## C1 O4 Si1 (I4$_1$md), substitutional P on the O site (1-fold site), sublattice concentration 1/16
revTPSS results
remark: doubtful: it includes the strain energy of another functional's geometry
energy of substitution: 6.45 eV

## calcium diiodide (CaI$_2$) (Pnnm)
LDA results
calculated energy band gap: 3.08 eV
measured: CaI2 (P-3m1): band gap = 6.0 eV

## Ge1 O8 Si3 (Immm), substitutional Fe on the Si site (site 2 of 2), sublattice concentration 1/9
PBE results
cell length a: 5.525 Å
length of lattice vector b: 6.065 Å
length of lattice vector c: 6.121 Å
⟨d⟩ from the doped site to its 6 NNs: 1.876 Å
ΔV$_{atom}$/V$_{atom}$: 1.022 %

## Hf1 Ti1 (C2/m)
PET-OMat-S (machine-learned potential) results
ΔH$_f$: 0.04 eV per atom